inward diffusion of N at the Si/Ti-terminated Ti5Si3(0001) surface, the most weakly bound atom of an adsorbed layer of 4.2 N atoms/nm² (2 per cell), with the others left on the surface, from its most stable site on the surface to that up to 2.15 Å deep by r2SCAN+rVV10 on rescaled rev-vdW-DF2 geometries (remark: not checked against measurements; the slab may have a lower magnetic state; metastable, as a structure with one of the layer's atoms under the surface lies lower; a whole plane shifted sideways, so it may depend on the slab's size; a lower route may have been missed; not the effective barrier, as the route passes a lower minimum that would trap the atom) => saddle-point energy relative to the initial site, ZPE not included 0.63 eV
β-Si3N4(0001) (NH2: 6.0 nm⁻², NH: 6.0 nm⁻²), band of the bend of NH bonded to two Si (one mode per cell) at the reacting site before the step N-HfCl3* + N2H4 → N-HfCl2(NHNH2)* + HCl (earlier: HfCl4 binds at N-H and loses Cl as HCl), 1.5 nm² supercell by DFT (PBEsol) (remark: such values missed their lab check in r2SCAN+rVV10) => harmonic frequency ω 1187 1/cm
interstitial B at the Σ11 (113)[1-10] symmetric tilt grain boundary in fluorite CoSi2, 1.07 solutes per nm² of boundary by RPBE (remark: not checked against measurements; the solute's site lies off the boundary plane) => segregation energy relative to the equivalent site in bulk CoSi2 (negative if bound), most stable site -0.18 eV
Ni/NiAl(100) adlayer system with atomic Ni on the Al termination, 1.0 nm² surface supercell by r2SCAN+rVV10//rev-vdW-DF2 (remark: not checked against measurements; may include the slab's own magnetism) => average formation energy per adsorbate at a coverage of 1.0 nm⁻², relative to bulk Ni -0.05 eV, average formation energy per adsorbate at a coverage of 10.0 nm⁻², relative to bulk Ni -0.17 eV, average formation energy per adsorbate at a coverage of 12.1 nm⁻², relative to bulk Ni -0.17 eV, average formation energy per adsorbate at a coverage of 23.1 nm⁻², relative to bulk Ni 0.04 eV
NO on Rh(111) with 1.3 hfac nm⁻² preadsorbed, 1.57 nm² cell, hfac: hexafluoroacetylacetonate by rev-vdW-DF2 (remark: this method missed its lab check on clean surfaces) => surface binding energy of the adsorbate, Eb (negative if bound) -2.65 eV
reaction Sc(acac)3* → Sc(acac)2* + acac* on Al/Sc-terminated Al3Sc(111) precovered with 15.3 Al per nm², 2.03 nm² cell, acac: acetylacetonate by harmonic transition-state theory on RPBE//rev-vdW-DF2 (remark: the surface itself rearranges; an adsorbed state may be short-lived; the barrier may be far too high, as the path may not begin at the reactant's lowest pose; DFT didn't follow the whole path; may be too fast, as any rise to the separated fragments isn't counted; the reactant is unbound in this method, so this means little) => log10 of the forward rate constant in s⁻¹ at 200 °C 4.7, log10 of the forward rate constant in s⁻¹ at 300 °C 6.3, log10 of the forward rate constant in s⁻¹ at 400 °C 7.5
elimination of one N(CH3)2 ligand from surface-bound Al(N(CH3)2)2(ethylcyclopentadienyl), leaving Al(N(CH3)2)(ethylcyclopentadienyl)* and N(CH3)2* on the Al-terminated (10-11) face of Ni2Al3 by optB88-vdW//rev-vdW-DF2 (remark: the same calculation in rev-vdW-DF2 missed its lab check; an adsorbate's ring lies on the surface, and has nearly left its metal; the barrier may be far too high, as the path may not begin at the reactant's lowest pose) => intrinsic activation energy of the surface step, from the adsorbed reactant 0.85 eV
elementary reaction AlCpCl2* → AlCl2* + (Cp)* at the Al/Ru-terminated (110) face of RuAl by rev-vdW-DF2 (remark: this method missed its lab check; an adsorbate's ring lies on the surface, and has nearly left its metal) => intrinsic activation energy of the surface step, from the adsorbed reactant 0.46 eV
Ga2O3 (amorphous), O atom (bonded to 3 Ga; 3.25 Å from the defect) at an O vacancy with one H 2.3 Å away (charge -1; as H on metal; the missing O was bonded to 3 Ga; the metals nearest to the vacant site are Ga at 1.0 Å, Ga at 1.7 Å, Ga at 3.0 Å, Ga at 3.5 Å and Ga at 3.6 Å) by LAK on r2SCAN geometries (remark: such values missed their lab check; a learned potential made the glass; metals trap two of the electrons; includes a lasting rearrangement of the glass) => ¹⁷O NMR quadrupolar coupling parameter C_Q 4.81 MHz
4H-SiC [P63mc], Sc on Si's site next to interstitial C, on the quasi-cubic site of Si, net spin 1 μB at charge 0 and 0 μB at charge -1, in a metastable form at charge -1 by DD-r2SCAN (remark: such values missed their lab check) => emission FWHM at 0 K for electron capture in charge state 0 0.46 eV, PL band width W(0 K) for hole capture by the -1 state 0.47 eV
amorphous indium gallium oxide with an atomic In:Ga ratio of 1:2, O atom (bonded to 2 In and 1 Ga; 3.97 Å from the defect) at an O vacancy holding one H (charge -1; as H on metal; the missing O was bonded to 2 In and 2 Ga; nearest metals In at 1.8 Å, Ga at 2.0 Å, In at 2.1 Å, Ga at 2.5 Å and Ga at 3.7 Å) by r2SCAN meta-GGA (remark: not checked against measurements; a learned potential made the glass; metals trap two of the electrons, and in HSE06 such forms are almost never as stable as charge +1; without the cell's charged background, about 0.2 eV higher per unit of positive charge; with the core hole its sign may differ) => O 1s XPS binding energy shift (initial-state approximation) referenced to the mean of all O sites in the defect-free film -0.24 eV, O 1s BE shift (initial state only, same atom, defective minus pristine) 0.09 eV
hydroxylated monoclinic HfO2(-111), with 2.3 terminal OH and 2.3 bridging OH per nm², Hf atom (in C16H41HfN4; bonded to 4 N, and to O of the surface) of reacted Hf(NEt2)4 (turned into C16H41HfN4 (with H from the slab, on O)), coverage 0.57 per nm² by PBEsol ΔSCF on r2SCAN+rVV10 geometries (remark: not checked against measurements; other products may be lower; less sure for a transition metal in a compound) => core-level Hf 4f7/2 binding-energy shift (relative to Hf bonded to 4 N in gaseous Hf(NEt2)4) -0.01 eV